Calculated properties

orthorhombic Mn₂NiPt₆ (Fmmm, No. 69), (001) surface plane, 11.6 Å film; SOGGA (remark: not the ground state; doubtful: it includes the strain energy of another functional's geometry); surface energy 2.5 J/m2
orthorhombic Al₅CuZr₂ (Pbam, No. 55), Hf incorporated on the Zr sublattice (HfZr), 1 in 8; r²SCAN+SOC; substitution energy 0.3 eV
orthorhombic C₂NiYb (Amm2, No. 38), (010) surface plane, 4.5 Å film; r²SCAN (remark: 4f levels left out); ionization energy 4.3 eV
VMnIr2 (P4/mmm), neutral Mn vacancy, 32-atom cell; GGA-PBEsol; density of states within about 0.4 eV of the Fermi level 0.878 states/eV per atom; spin polarisation near the Fermi level -22.65 %; net spin moment of the cell 10.12 μB; largest spin moment on one atom 2.102 μB
delafossite CuO₂Y (R3̄m, No. 166), Ba incorporated on the Y sublattice (BaY), 1 in 7; revTPSS; net spin moment of the cell 1 μB; largest spin moment on one atom 0.116 μB
orthorhombic C₃GeSi₄ (Pmn2₁, No. 31), neutral Si-site vacancy (VSi) (next to 3 C and 1 Ge), 32-atom cell, from the pure elements; GGA-PBEsol; formation energy 0.5 eV
hexagonal Ge₅Sn (P6₃mc, No. 186), Bi incorporated on the Ge sublattice (BiGe) (site 4 of 5), 1 in 40; r²SCAN+rVV10 (remark: doubtful); net spin moment of the cell 0.000 μB; largest spin moment on one atom 0.000 μB
monoclinic MoSe₄Ta (Pm, No. 6), two-dimensional (2D) nanosheet, 3 layers; HSE06+D3(BJ); work function 5.7 eV
monoclinic Cr₂N₈NbTaTi₄ (C2/m, No. 12); r²SCAN-L; density of states within about 0.4 eV of the Fermi level 0.519 states/eV per atom; spin polarisation near the Fermi level 10.20 %; largest spin moment on one atom 2.309 μB
tetragonal Br₆Cs₂FeNa (I4/mmm, No. 139), Ba incorporated on the Cs sublattice (BaCs), 1 in 6; GGA-PBEsol (remark: not the ground state); substitution energy -2.2 eV
monoclinic BeRu₄Sn₇ (Cm, No. 8), close pair; TM (remark: doubtful: it includes the strain energy of another functional's geometry); interaction energy of the pair (negative for attraction) -0.270 eV
ZrSnSe4 (P2/c); vdW-DF2; theoretical band gap 0.0 eV